1. Cr3Si-type Ti3Pt, Ag replacing Ti, 1 in 24: OFR2 (remark: doubtful: it includes the strain energy of another functional's geometry) substitution energy 0.88 eV
2. FeNi6Ge (P4/mmm), Pt replacing Fe, 1 in 4: PET-OMat-S (machine-learned potential) substitution energy 0.27 eV
3. ScTe (P63/mmc), Nb replacing Sc, 1 in 16: HSE substitution energy 2.23 eV
4. zincblende HgTe, Mn replacing Hg, 1 in 16: MACE-MPA-0 (machine-learned potential) substitution energy -0.02 eV